DFT results

[HSE06] Cd₅SSeTe₃ (space group R3m), uniaxial [0001] strain of +1.6%, laterally clamped (remark: without LO-TO splitting): highest-frequency Γ mode without LO–TO splitting = 264 cm-1
[MS0] CuPt (space group P4/nmm): formation energy per atom = -0.09 eV/atom
[PBEsol] Al₅Cu (space group Pmmm) (remark: without LO-TO splitting): highest-frequency Γ mode without LO–TO splitting = 331 cm-1
[PBEsol] Ga₃In₂P₂As₃ (space group Imm2), +1% (001) biaxial strain (remark: without LO-TO splitting): highest-frequency Γ mode without LO–TO splitting = 335 cm-1
[MACE-MPA-0+D3(BJ) (machine-learned potential)] Ga₂In₃P₃As₂ (space group Imm2), +2% (001) biaxial strain (remark: without LO-TO splitting): highest-frequency Γ mode without LO–TO splitting = 329 cm-1
[PBEsol] GaNiTa (space group P-62m): V/N = 13.9 A^3/atom
[PET-OMat-S (machine-learned potential)] Ga₂CuMg₆ (space group P-62m) (remark: without LO-TO splitting): highest-frequency Γ mode without LO–TO splitting = 256 cm-1
[HSE06] RuRbKO₂Cl₄ (space group I-4m2): calculated minimum direct band gap = 3.166 eV
[HSE06] Hg₂CdSeTe₂ (space group I-4m2): calculated E_g = 0.35 eV
[rVV10] Ti₃WSSe₇ (space group P3m1): V/N = 22.1 A^3/atom
[PET-OMAD-S (machine-learned potential)] K2AlGaS4 (space group C2): compression modulus = 17 GPa
[rVV10] YHBr₂ (space group P6₃/mmc): elastic stiffness coefficient c13 = 10.02 GPa, elastic stiffness coefficient c33 = 35.69 GPa, elastic stiffness coefficient c44 = 7.82 GPa, polycrystalline Poisson's ratio ν (Hill average) = 0.258
[PBEsol] Nb₄Ta₃ (space group I4/mmm), -1.5% (110) biaxial strain: V/N = 17.4 A^3/atom
[r2SCAN] PtCu5 (space group P4/mmm): out-of-plane (c-axis) ρλ product = 9.775 10⁻¹⁶ Ω m²
[PBEsol] BiFr₄AsP₄ (space group Fmm2): harmonic average of the effective mass of holes over crystal directions = 0.541 m₀, maximum zone-centre phonon frequency ω_max of the modelled cell = 490.3 cm-1
[PBEsol] AgCuCaBa (space group Amm2): polycrystalline Poisson's ratio ν (Hill average) = 0.301, polycrystalline longitudinal sound velocity = 3.080 km/s, transverse elastic wave velocity in the polycrystal = 1.643 km/s, Θ_D (elastic) = 178.9 K
[PBEsol] Ca₂RbCsP₂ (space group P4mm): average electron effective mass = 0.27 m₀
[r²SCAN+SOC] MoPt4 (space group I4/m): N(E) within ~0.4 eV of E_F = 0.813 states/eV per atom
[SevenNet-0 (machine-learned potential)] CrNb₈ (space group I4/mmm): frequency of the lowest Γ-point optical mode (negative values denote imaginary frequencies) = 40.06 cm-1
[r2SCAN] Zn₂CdS₃ (space group Cc), at 4 GPa: ε(0) = 8.3
[HSE06] GaAl₂Zr (space group P4/mmm): N(E) within ~0.2 eV of E_F = 0.412 states/eV per atom, mean carrier speed at the Fermi energy = 7.656 10⁵ m/s
[HSE06] PdPt₂LaSi₂ (space group P-3m1): calculated E_g = 0.00 eV
[PBEsol] Ta₄SiCN₂ (space group Pmm2): compression modulus = 272 GPa
[r2SCAN] C₂GeSi₅ (space group P3m1): V/N = 15.0 A^3/atom
[LDA] Al₂GaP₃ (space group Immm): N(E) within ~0.2 eV of E_F = 0.430 states/eV per atom
[PET-OMat-S (machine-learned potential)] Al₂Ga₂P₃Sb (space group C2), at 1.5 GPa: V/N = 22.4 A^3/atom
[GAM] MgInBr3 (space group Pm-3m): maximum zone-centre phonon frequency ω_max of the modelled cell = 208.9 cm-1
[r²SCAN+SOC] GaHfSb (space group P4/nmm): V/N = 21.3 A^3/atom
[PBEsol] Sc₃LaN₄ (space group P-6m2): V/N = 15.3 A^3/atom
[PET-OMAD-S (machine-learned potential)] La3YS4 (space group Cmmm) (remark: without LO-TO splitting): highest-frequency Γ mode without LO–TO splitting = 284 cm-1
[DSH] Cd₂Br₃Cl₃ (space group C2), at 0.5 GPa: calculated minimum direct band gap = 5.228 eV
[r2SCAN] RhCr₂ (space group Fd-3m): formation energy per atom = 0.15 eV/atom